Computed values

formula, symmetry, case, method, remark, result
orthorhombic Ga₅Ge, "Cmmm, No. 65", -, vdW-DF3-opt2, doubtful: it includes the strain energy of another functional's geometry, E_f 0.09 eV per atom
rhombohedral ZnCuNiY, "R3m, No. 160", "neutral Y_Cu, 32 atoms/cell", hybrid DFT (HSE06), -, DOS within ~0.4 eV of E_F 0.499 states/eV per atom
tetragonal Ga₂Se₂Te, "I4₁md, No. 109", "Hg_Ga, site fraction 1/16", DFT (r2SCAN), -, unit-cell parameter a 7.358 Å; c-axis length 10.88 Å; mean dopant-site bond length (CN = 4) 2.726 Å; ΔV/V (per-atom volumes) 0.915 %
orthorhombic ordered Sc₂Te₀.₂₅Se₀.₇₅, "Amm2, No. 38", -, hybrid DFT (HSE06), -, DOS within ~0.4 eV of E_F 0.611 states/eV per atom; Sc₂Te–Sc₂Se mixing energy (I4/mmm endmembers as reference) 15.29 meV atom⁻¹
(110) chalcopyrite GaCuSe₂ surface, -, 7.9 Å thick film, DFT-PBEsol, -, nearest-neighbor distance averaged over all atoms 2.362 Å; film thickness (nucleus to nucleus) 6.670 Å; shortest interatomic distance d_min 2.309 Å
trigonal ordered Hg₀.₅Zn₀.₅Se₀.₅Te₀.₅, "P3m1, No. 156", -, SevenNet-0 (machine-learned potential), -, C44 10.70 GPa; ν (Hill average) 0.372; polycrystalline P-wave velocity 2.946 km/s; transverse sound velocity v_t of the polycrystalline aggregate 1.329 km/s; θ_D from elastic constants 143.5 K
orthorhombic In₂ScS₄, "Imma, No. 74", "neutral Cuᵢ, 28-site supercell, all Δμ = 0 relative to the elemental phases", DFT (r2SCAN), -, formation enthalpy 0.26 eV
In4Ga4As5Sb3, Amm2, "Ge substituting for Sb (site 2 of 2), 1 in 6", SevenNet-l3i5 (machine-learned potential), -, energy of substitution 0.15 eV